Computed values

DFT-PBEsol run on InAlO3 (Cm) finished: volume = 11.1 Å³/atom
DFT-PBEsol run on HfTiN2 (C2/m), (010) surface, 13.9 Å film finished: work function = 3.16 eV
DFT-PBE run on GaAlSe₃ (R3c) finished: lattice constant a = 6.519 Å, lattice constant c = 17.63 Å, density = 5.123 g/cm³, mean distance to the nearest neighbour = 2.555 Å, mean distance from Al to its 6 nearest neighbours = 2.585 Å
DFT-PBEsol run on Ba₂ZrTiO₆ (Fm3̄m) finished: mean electronic relative permittivity = 5.700
DFT-PBEsol run on Ti2WMoSi4 (Pmm2), Ge substituting for Si (next to 1 Mo, 6 Si, 4 Ti and 1 W), under +1.5% of biaxial strain in the (001) plane (on the ordered crystal's own axes), 12.5% Ge finished: density of states within about 0.4 eV of the Fermi level = 0.444 states/eV per atom
DFT-PBEsol run on Ge₉Si (R3m), neutral Ge monovacancy (V_Ge) (site 1 of 9), 30-atom supercell, Si-rich conditions (remark: doubtful) finished: defect formation energy = 2.35 eV
DFT-r2SCAN run on Ni4GeSi3 (Pm), Co substituting for Ni (site 3 of 4), 1 in 16 finished: density of states within about 0.4 eV of the Fermi level = 0.270 states/eV per atom
DFT-PBE run on K₂PdC₂ (112̄0) surface (P3̄m1), film 5.2 angstroms in thickness finished: surface energy = 0.26 J/m2